DFT results

With DFT-PBEsol, we obtain for Ti2TaAl5 [Pmmm] an average DOS within approximately ±0.2 eV of the Fermi level of 0.420 states/eV per atom, a Hill shear modulus of 86.72 GPa, a Hill Young's modulus E_H of 211.8 GPa, a ν (Hill average) of 0.221, an aggregate compressional wave velocity V_P of 6.680 km/s and a transverse elastic wave velocity in the polycrystal of 3.997 km/s.

Calculations on CoBiS [Pmn2_1, #31] ((010) biaxial strain, ε = +0.75%) with r2SCAN-L yield an average DOS within approximately ±0.2 eV of the Fermi level of 0.335 states/eV per atom, an E_strain of 0.847 meV/atom and a half-trace of the in-plane stress tensor (compression negative) of 1.286 GPa.